Computed values

r2SCAN+rVV10 gives a surface As atom (bonded to 3 Ga, and to Cl of the adsorbate; 0.4 Å below the adsorbate-free surface's top heavy atom) beside reacted Cl2 (split into Cl (on As) and Cl (on Ga)) on bare GaAs (110) substrate (adsorbed at an areal density of 0.74/nm²) (remark: other products may be lower) a smallest bond length d(As–Ga) of 2.45 Å, a longest As–Ga bond of 2.56 Å and a length of the As-Cl bond to the adsorbed species of 2.21 Å.